Computed values

Q: What does LAK on r2SCAN geometries give for an O atom (bonded to 2 In and 1 Zn at 1.93 to 2.27 Å) in InGaZnO₄ (amorphous, low density, 4.75 g/cm³) (defect-free, melt-quenched sample 1) (remark: such values missed their lab check; a learned potential made the glass)?
A: The NQCC C_Q for ¹⁷O is -4.70 MHz.

Task: estimate the PBE0-D3(BJ) result for the gas-phase reaction WO2F2 + NH3 → WO2F(NH2) + HF.
Answer: absolute value of the TS imaginary frequency 156 cm⁻¹, N-H distance of the breaking bond at the TS 1.504 Å, W-F distance of the breaking bond at the TS 2.415 Å, transition-state F-H bond length (bond being formed) 1.010 Å and transition-state W-N bond length (bond being formed) 2.041 Å

Q: What does r2SCAN+rVV10//rev-vdW-DF2 give for the reaction Ir(MeCp)* → Ir* + (MeCp)* on Ir(111) (remark: the same calculation in rev-vdW-DF2 missed its lab check; DFT didn't follow the whole path)?
A: The E_a from the adsorbed reactant is 1.30 eV.

Q: What does optB88-vdW//r2SCAN+rVV10 give for MoO2Cl2 adsorbed on a full inhibitor layer of 3-hexyne (bound by hexyne → C6H9* + ½ H2; 2.8 per nm²), less one molecule per cell, on bare TiN(100) (1.78 nm² cell) (remark: not checked against measurements; its electronic state is in doubt)?
A: The molecular adsorption energy, E(surface + molecule) − E(surface) − E(molecule) is -3.80 eV.

Q: What does harmonic transition-state theory on rev-vdW-DF2 give for HCN* → CH* + N* on Si-terminated HfSi(210) (b < c < a) (remark: this method missed its lab check on barriers)?
A: The log10 k_fwd (s⁻¹) at 200 °C is 5.2, the log10 k_fwd (s⁻¹) at 300 °C is 6.6, the log10 k_fwd (s⁻¹) at 400 °C is 7.6, the log10 of the reverse reaction rate per site in s⁻¹ at unit coverages and 300 °C is -1.4 and the log₁₀ of the surface reaction probability per collision from the gas phase at 300 °C is 0.0.

Q: What does r2SCAN on HSE06 geometries give for Ga on Al's site in α-Al2O3 (space group R-3c) (charge -1, spin 1/2, about C3 symmetry, nucleus: Ga with 6 O at 2.00 to 2.26 Å, part of the defect and with the most spin) (remark: this charge is never the stable one)?
A: The ⁶⁹Ga quadrupolar coupling constant C_Q is 19.7 MHz and the atomic spin population (Voronoi partitioning) is 0.434 electrons.

Q: What does TASK give for complex of one oxygen vacancy and 2 hydrogen atoms near the a-HfO₂/a-InGaZnO₄ interface (at a depth of 2.4 Å in amorphous InGaZnO₄ from interface 1) (remark: one site in one model; the glass itself may hold the carrier; the passivant doesn't stay bonded at the defect; includes a wider rearrangement of the stack; the same calculation in HSE06 missed its lab check)?
A: The thermodynamic transition level ε(+4/+2) relative to the valence band maximum of amorphous InGaZnO₄ is 2.14 eV.

Q: What does PBEsol on r2SCAN+rVV10 geometries give for rutile TiO2 ((001) film at +3% biaxial strain, space group I-4, the ideal rutile cell's axes a ≤ b) (remark: this method missed its lab check)?
A: The ε_∞,aa is 6.58, the high-frequency relative permittivity ε_∞ in the b direction is 6.58 and the optical-frequency dielectric constant for E ∥ c is 8.49.